| Formula | System | Theory | Remark | Result |
|---|---|---|---|---|
| α-cristobalite SiO2(101) with 4.9 single silanols per nm² | Ga atom (in C4H10GaO3; bonded to O and C, and to 2 O of the surface) of the adsorbed product of the step O-GaEt2* + O3 → O-GaEt(OOOEt)* (earlier: GaEt3 binds at O-H and loses Et as C2H6), coverage 0.61 per nm² | r2SCAN+rVV10 | the product may have lower forms | length of the Ga–O bond 1.85 angstrom; length of the Ga–C bond 1.94 angstrom; min. Ga-O bond length (to surface) 1.82 angstrom; d$_{max}$(Ga–O) to the surface 2.14 angstrom; height z (z = 0 at the top heavy atom of the adsorbate-free surface) 1.0 angstrom |
| OH-terminated m-HfO$_2$($\bar{1}$11) (terminal OH: 2.3 nm⁻², bridging OH: 2.3 nm⁻²) | Ga atom (in GaHO; bonded to O, and to 3 O of the surface) of the adsorbed product of the step O-H* + O-Ga(OH)2* → (O)2Ga(OH)* + H2O (earlier: GaMe3 binds at O-H and loses Me as CH4, then H2O replaces the grafted group's Me with OH, releasing CH4 (twice)), coverage 0.76 per nm² | r2SCAN+rVV10 | the product may have lower forms | length of the Ga–O bond 1.86 angstrom; min. Ga-O bond length (to surface) 1.74 angstrom; d$_{max}$(Ga–O) to the surface 2.09 angstrom; height z (z = 0 at the top heavy atom of the adsorbate-free surface) 0.2 angstrom |